Calculated properties

Experiment gives SnS2 (P-3m1) a size of the birefringence of 0.69 (CdI2 type, single crystal, at 690 nm) and a refractive index of 2.16 (at 589 nm, least principal value).
Task: estimate the r2SCAN+rVV10 with independent particles and HSE06's gap, at long wavelengths result for berndtite (SnS2) (P-3m1).
Answer: Δn(ω→0) in the IPA 0.122 and zero-frequency IPA refractive index n(0) 2.64

Task: estimate the r2SCAN with independent particles and HSE06's gap, at long wavelengths result for Ca2P2Se6 (P2_1/c).
Answer: Δn(ω→0) in the IPA 0.081 and zero-frequency IPA refractive index n(0) 2.50

When Rb2TeCl6 (Fm-3m) is measured, the refractive index is 1.867 (K2PtCl6 type, at 589 nm).
Task: estimate the r2SCAN+rVV10 with independent particles and HSE06's gap, at long wavelengths result for vacancy-ordered double perovskite Rb2TeCl6.
Answer: Δn(ω→0) in the IPA 0.000 and zero-frequency IPA refractive index n(0) 2.00